Task: estimate the r2SCAN meta-GGA result for Ta3NbGa2 [#38].
Answer: mean Ta–neighbor distance (10 nearest neighbors) 2.843 angstrom

Q: What does r2SCAN meta-GGA give for Ta5MoSi8 [Amm2]?
A: The mean Ta–neighbor distance (10 nearest neighbors) is 2.729 angstrom.